{"compound": "tetragonal MgTi4Co5", "space_group": "P4/mmm, No. 123", "method": "r²SCAN", "volume [Å³/atom]": 13.4}
{"compound": "SrMo2O4(AsO4)2", "space_group": "P21/c", "method": "a fit to the RPA's screening (on r2SCAN's bands)", "inverse range of the screening [Å⁻¹]": 1.36}
{"compound": "monoclinic KTa3O8", "space_group": "P2_1/c, No. 14", "method": "r²SCAN", "share of the positive part of the expansion at 300 K that modes with a negative Grüneisen parameter cancel, by r2SCAN [%]": 1, "mean linear thermal expansion at 300 K in the full quasi-harmonic approximation by r2SCAN [10⁻⁶/K]": 9.4, "thermoelastic relaxation strength at 300 K by r2SCAN [parts per thousand]": 7.05}
{"compound": "hexagonal Li2Pt", "space_group": "P6/mmm, No. 191", "system": "(21-30) surface plane", "method": "r²SCAN", "work function [eV]": 3.18}
{"compound": "tetragonal InGaN2", "space_group": "I-42d, No. 122", "method": "perturbation theory (r2SCAN)", "electronic permittivity, as AMSET was given it": 7.0}
{"compound": "tetragonal Na4IrO4", "space_group": "I4/m, No. 87", "method": "HSE", "calculated band gap [eV]": 2.39}
{"compound": "rhombohedral Ba3CdO4", "space_group": "R-3c, No. 167", "method": "r²SCAN", "density [g/cm³]": 6.26, "energy above competing phases [meV/atom]": 77, "cohesive energy [eV/atom]": 4.65}
{"compound": "tetragonal GdTb(PO4)2", "space_group": "I-4m2, No. 119", "method": "HSE", "free path beyond which half of the heat is carried at 300 K by the Boltzmann equation in HSE06 [nm]": 62.1, "share of the heat-carrying phonons' scattering that is by four-phonon collisions at 300 K by the Boltzmann equation in HSE06 [%]": 5.7, "rise in the lattice thermal conductivity in HSE06 at 300 K with one isotope of each element [%]": 0.56}
{"compound": "tetragonal lithium gallium diselenide (LiGaSe2)", "space_group": "I-42d, No. 122", "method": "derived from AMSET without the carriers' screening of phonons (r2SCAN's bands fitted to HSE06's, with spin-orbit coupling), and from the phonons' Boltzmann equation (r2SCAN+rVV10)", "peak figure of merit with holes at 600 K for the lattice scaled from 300 K": 0.096}
{"compound": "orthorhombic Rb2Au3In", "space_group": "Pmma, No. 51", "method": "r²SCAN", "density [g/cm³]": 8.38, "energy above competing phases [meV/atom]": -42, "cohesive energy [eV/atom]": 2.75, "states at Fermi level [per eV per atom]": 0.10}
{"compound": "MoNi8", "space_group": "I4/mmm", "method": "r2SCAN+rVV10", "density [g/cm³]": 9.64, "energy above competing phases [meV/atom]": 28, "cohesive energy [eV/atom]": 5.03, "states at Fermi level [per eV per atom]": 1.05}
{"compound": "AlTa7N8", "space_group": "Fm-3m", "method": "r²SCAN", "density [g/cm³]": 14.07, "energy above competing phases [meV/atom]": 373, "cohesive energy [eV/atom]": 7.12, "states at Fermi level [per eV per atom]": 0.42}